Calculations on the reaction N(surface) + 3/2 Br2(g) → 3 Br(surface) + 1/2 N2(g) on restructured clean β-Si3N4(0001) after N-to-Br exchange of 0.7 N nm⁻² at 3 Br per N removed (surface unit cell of 1.50 nm²) with rev-vdW-DF2//r²SCAN+rVV10 (remark: not checked against measurements; a rebuilt layer, which a real surface needn't reach; its edge-sharing tetrahedra may be unusually reactive) yield an average reaction energy from zero to this coverage of -6.24 eV.